| crystal | symmetry | system | theory | remark | result |
|---|---|---|---|---|---|
| gaseous NbCl4(NHtBu)⁺ | - | doublet, cation of: (tert-butylamido)tetrachloroniobium | ωB97X-D3(BJ) | the ion is at best metastable | largest Cl–Nb–N bond angle 130 degrees |
| monoclinic ZrO₂ | P2₁/c, No. 14 | complex of Sc replacing Zr and Ge replacing Zr, spin-1/2 center with charge 0 and roughly C1 symmetry | HSE06 | a lower, rearranged state exists | total net spin on germanium atoms -0.01 electrons; total net spin on oxygen atoms 1.03 electrons; total net spin on scandium atoms 0.00 electrons; total net spin on zirconium atoms -0.03 electrons |
| InN(0001):H | - | reaction Ga(CH3)3(g) + H* → Ga(CH3)2* + CH4(g) (exchange with a surface group; the molecule's C atom bonds to the surface group's H atom, and the rest of the molecule stays on the surface) at a surface In atom, fractional H surface coverage 0.75, slab supercell with 1.30 nm² surface area per side | RPBE//r2SCAN+rVV10 | not checked against measurements; the barrier may be largely the molecule's release from another site | forward reaction barrier from the adsorbed state 1.22 eV; apparent activation energy (TS relative to the separated reactants) 1.22 eV; Eb,rev referenced to the adsorbed products 2.04 eV |
| regular Hf atom (as a self-trapping site) near the interface of amorphous HfO2 on amorphous SiO2 | - | 0.9 Å into the amorphous HfO2 from interface 2, at a site bonded to 5 O, Fermi level at the VBM of amorphous HfO2 | r²SCAN | one site in one model; not checked against measurements | formation energy of the 0 charge state from the as-built neutral site 0.00 eV |